Calculated properties

According to LAK on r2SCAN geometries, an In atom (bonded to 4 O and 1 H; to 5 O without the defect; 1.87 Å from the defect) at interstitial H (charge -1; as H on metal; nearest metals In at 1.8 Å, In at 1.9 Å, In at 2.7 Å, In at 3.0 Å and Zn at 3.2 Å) in amorphous 3:2:1 indium-gallium-zinc oxide (remark: such values missed their lab check, which had only other elements; a learned potential made the glass; usually not the lowest form at this charge) has a ¹¹⁵In NMR quadrupolar coupling parameter C_Q of 299 MHz.